Within PET-MAD-S 1.6 (machine-learned potential), Mo2Zn (P-3m1) is found to have a min. optical phonon freq. at Γ (imag. as negative) of 114.7 cm⁻¹.
Within PET-OMat-S (machine-learned potential), CoNiTiZn (I-4m2) is found to have a min. optical phonon freq. at Γ (imag. as negative) of 177.0 cm⁻¹.
As3CuGe2 (Imm2) was studied in DFT (PBEsol), where its min. optical phonon freq. at Γ (imag. as negative) equals 63.42 cm⁻¹.
Pd3Pt3Rh (R-3) was studied in SevenNet-0 (machine-learned potential), where its min. optical phonon freq. at Γ (imag. as negative) equals 62.21 cm⁻¹.
BiGaHf2Pt2 (I-42d) was studied in DFT (PBEsol), where its min. optical phonon freq. at Γ (imag. as negative) equals 78.92 cm⁻¹.
GaMnSn (I4/mmm) was studied in PET-OMat-S (machine-learned potential), where its min. optical phonon freq. at Γ (imag. as negative) equals 73.98 cm⁻¹.
As6CoPd (C2/m) was studied in DFT (PBEsol), where its min. optical phonon freq. at Γ (imag. as negative) equals 96.57 cm⁻¹.
Within PET-MAD-S 1.6 (machine-learned potential), FrH5Rb4 (Immm) is found to have a min. optical phonon freq. at Γ (imag. as negative) of 33.23 cm⁻¹.
KHgTlTe (F-43m) was studied in DFT (PBEsol), where its min. optical phonon freq. at Γ (imag. as negative) equals 38.60 cm⁻¹ and its double refraction (ne − no) equals 0.000.
Within DFT (PBEsol), Fe6Ge4Sc (R-3m) (remark: not the ground state) is found to have a min. optical phonon freq. at Γ (imag. as negative) of 82.90 cm⁻¹.
InPd4Pt2 (C2/m) was studied in DFT (PBEsol), where its min. optical phonon freq. at Γ (imag. as negative) equals 90.71 cm⁻¹.
Within PET-OMat-S (machine-learned potential), AuNi2Zr2 (P4/mbm) is found to have a min. optical phonon freq. at Γ (imag. as negative) of 70.06 cm⁻¹.
Al4NiPtRu2 (P4/mmm) was studied in DFT (PBEsol), where its min. optical phonon freq. at Γ (imag. as negative) equals 83.23 cm⁻¹.
Within PET-MAD-S 1.6 (machine-learned potential), CaFNSr (R3m) is found to have a min. optical phonon freq. at Γ (imag. as negative) of 127.4 cm⁻¹.
Within PET-MAD-S 1.6 (machine-learned potential), Al2InIr3 (P4/mmm) is found to have a min. optical phonon freq. at Γ (imag. as negative) of 70.72 cm⁻¹.
MoNb2 (I4/mmm) was studied in MACE-MPA-0 (machine-learned potential), where its min. optical phonon freq. at Γ (imag. as negative) equals 178.9 cm⁻¹.